Calculated properties

r2SCAN with HSE06 band edges gives F incorporated on the O sublattice (FO) in monoclinic Bi2O3 (Wyckoff position 4e (0.28, 0.2, 0.21), at the chemical potential limit most favorable to the defect) a formation energy with Fermi level in mid gap of 0.00 eV.